| formula | functional | remark | energy of the quartet relative to the doublet [kJ/mol] |
|---|---|---|---|
| gaseous Ir(CH3S)F5 | ωB97M-V//ωB97X-D3(BJ) | spin-contaminated; a ground state's spin is unsure; strong spin-orbit coupling is left out | 0.1 |